| formula | symmetry | case | method | remark | result |
|---|---|---|---|---|---|
| NiPtAg2O4 | No. 10 | +3% strain along [010], no Poisson relaxation | LDA | doubtful: the gap is so narrow that the bands may be crossed or inverted | calculated min. direct gap 0.344 eV |
| AgNi2Ga | No. 123 | - | HISS | - | lowest zone-centre optic mode frequency (negative when imaginary) 104.5 cm^-1 |
| Rb2NbSeBr3F2 | No. 42 | - | PBEsol | - | average volume per atom 29 Å^3/atom |
| K2CdSnS4 | No. 5 | uniaxial strain ε = -0.8% along [010] | PBEsol | - | average volume per atom 28 Å^3/atom |
| CrCo4 | I4/m | - | PBEsol | doubtful | elastic stiffness constant C13 175.4 GPa; elastic stiffness constant C33 345.1 GPa; elastic stiffness constant C44 192.9 GPa; largest local spin magnetic moment μ_spin 1.067 μB; Poisson's ratio (Hill) 0.252; longitudinal wave speed cL in a polycrystal 6.595 km s⁻¹ |
| SrCd3S4 | No. 123 | with the lattice vectors of SrCa3S4 | r2SCAN | - | average nearest-neighbor distance 2.751 Å; ⟨dNN⟩ (Cd site, 6-fold coordination) 2.874 Å |
| CaRu2BGe2 | P4/mmm | - | r2SCAN | - | calculated band-gap energy 0.0 eV |
| Rh2NiIn4 | No. 139 | - | SevenNet-0 (machine-learned potential) | - | heat of formation -0.3 eV atom⁻¹ |
| In3GaN4 | P3m1 | - | r2SCAN | - | average volume per atom 15 Å^3/atom |
| ordered In0.25Ga0.75N | No. 38 | (001) plane strained biaxially by +1% | GFN1-xTB (tight binding) | - | average volume per atom 14 Å^3/atom |
| V2Al3 | No. 12 | - | HSE06 | - | average volume per atom 14 Å^3/atom |
| Ga2AlNP2 | I-4m2 | +3% uniaxial strain along [001] | r2SCAN+rVV10 | - | average volume per atom 17 Å^3/atom |